DFT results

- AlCl3 adsorbed on fluorinated anatase TiO2(001), with 4.7 terminal F per nm², coverage 0.78 per nm², intact: r²SCAN+rVV10 (remark: the real surface's reconstruction is left out) min. d(Cl–Ti), adsorbate Cl to surface Ti 2.42 Å, min. d(Al–F), adsorbate Al to surface F 1.79 Å, largest change in Al-Cl bond length on adsorption 0.323 Å
- Cl2 on the bare TiN(100) surface, coverage 0.86 per nm², reacted: split into 2 × Cl (on Ti), 1 Cl-Cl bond opened: rev-vdW-DF2 min. d(Cl–Ti), adsorbate Cl to surface Ti 2.32 Å